{"formula": "gersdorffite-Pca21 (nickel arsenic sulfide)", "case": "(010) face, 16.8 Å film", "xc": "r2SCAN+rVV10", "specific surface energy [J m⁻²]": 0.94}
{"formula": "Mo2 Si6 Ta1(100)", "sg": "C2/m", "case": "11.8 Å film", "xc": "vdW-DF3-opt1", "work function φ [eV]": 4.99}
{"formula": "C1 Nb1 Sn1 V1", "sg": "P-3m1", "case": "vanadium-site Mo (Mo(V)), 1 in 8", "xc": "r2SCAN", "energy of substitution [eV]": 0.75}
{"formula": "Lu1 Pb2(100)", "sg": "I4/mmm", "case": "9.6 Å film", "xc": "r2SCAN+SOC", "work function φ [eV]": 3.86}